Simulation summary

formula & space group & case & experimental value & method & remark & result \\
\hline
KGdSc4S6 & P-3m1 & - & - & r2SCAN meta-GGA & - & largest atomic moment 7.01 μB; magnetisation 0.00 T; size of the spin polarisation at Fermi level 0.0 %; lead of parallel spins over the best other order -16 meV per magnetic atom \\
AgLi$_3$O$_2$ & Ibam & - & - & r2SCANh & - & formation energy -1.5 eV per atom \\
CsI$_3$Yb & Pnma & - & - & HSE06 hybrid DFT & - & calculated band gap 3.5 eV \\
B$_2$Co$_2$Er & I4/mmm & - & - & DFT (PBE) & - & formation energy -0.6 eV per atom \\
Cl$_3$KSn & Pnma & - & - & r2SCAN+rVV10 & - & net magnetic moment 0.0 μB per atom \\
CuPYb & P$\bar{6}$2m & - & - & r2SCAN meta-GGA & - & volume 17 Å³ per atom \\
AsCsZn & P6$_3$/mmc & start: r²SCAN & - & G0W0 from r2SCAN & - & least direct gap by G0W0 from r2SCAN 1.41 eV; excess of the least direct gap over the band gap by G0W0 from r2SCAN 0.03 eV \\
Fe3AlC & R-3m & - & - & r2SCAN meta-GGA & - & net magnetic moment 0.0 μB per atom \\
I$_2$La$_2$Sb & P$\bar{3}$m1 & - & - & r2SCAN+D4 & - & energy to give off solid I 2.53 eV per I atom \\
sederholmite (NiSe) & - & double counting: following, kelvin: 600 & - & PBEsol+DMFT at 600 K, paramagnetic & - & paramagnet's gap by DMFT 0.0 eV; mass enhancement by DMFT 1.5; electronic heat capacity coefficient γ by DMFT, per formula unit 4.7 mJ/(mol K²); paramagnet's largest lasting local moment along one axis by DMFT 0.2 μB; largest instantaneous local moment along one axis by DMFT 1.06 μB \\
Mn2(PO4)F & C2/c & - & - & r2SCAN+rVV10 & - & density 3.95 g/cm³; energy above competing phases -41 meV/atom; cohesive energy 5.34 eV/atom \\
B$_4$CaMgO$_8$ & C2 & - & - & r2SCAN meta-GGA & - & density 2.72 g/cm³; energy above competing phases 65 meV/atom; cohesive energy 6.45 eV/atom \\
Cr$_2$FO$_3$ & Cc & - & - & r2SCAN+U & - & volume 10 Å³ per atom \\
Cl$_3$CsGeSr$_3$ & Pm$\bar{3}$m & - & - & HSEsol & - & calculated band gap 0.5 eV \\
delafossite AgCoO2 & R-3m & - & - & r2SCAN meta-GGA & - & bulk modulus 188 GPa \\
AuBiGa & P4/nmm & - & - & DFT (PBE) & - & formation energy -0.1 eV per atom \\
Ca$_2$GdMg$_2$ & I4/mmm & - & - & DFT (PBE) & - & volume 32 Å³ per atom \\
CoF3 & I4/m & - & CoF3 (phase not stated): density = 3.88 g/cm³ (hexagonal crystals) & r2SCAN+U & - & density 3.63 g/cm³; energy above competing phases 12 meV/atom \\
rock salt LaS & - & - & band gap = 0 eV (a metal, no gap) & r2SCAN meta-GGA & - & calculated band gap 0.0 eV \\
O$_4$PrSrV & I4mm & - & - & r2SCAN+U & 4f levels left out & calculated band gap 0.7 eV \\
AlNaO$_4$Si & I$\bar{4}$ & - & - & HSE06 hybrid DFT & - & calculated least direct gap 6.78 eV \\
CoH$_7$K$_2$ & P6$_3$mc & - & - & r2SCAN meta-GGA & - & calculated least direct gap 3.36 eV \\
Cs$_2$O$_6$SbTa & Imma & - & - & r2SCAN meta-GGA & - & net magnetic moment 0.0 μB per atom \\
YAlCO & P63mc & - & - & r2SCAN+D4 & - & net magnetic moment 0.0 μB per atom \\